V2CSi (space group R-3m), (11-20) surface, 8.6 Å film by GGA-PBE -> mean density of states in a window of roughly ±0.2 eV centred on E_F 0.756 states/eV per atom
rhombohedral ordered In0.2Al0.8Sb (space group R3m, rhombohedral), (11-20) face, t_film = 8.8 Å by PET-OMat-S (machine-learned potential) -> surface energy σ 0.5 J m⁻²
triclinic ordered Mg0.75Zn0.25Ge0.5Si0.5N2 (space group P1, triclinic) by r²SCAN -> volume per atom 11 Å³ per atom
rhombohedral GaGeSbTe4 (space group R3m, rhombohedral) by DFT-LDA (remark: doubtful: it includes the strain energy of another functional's geometry) -> enthalpy of formation -0.1 eV/atom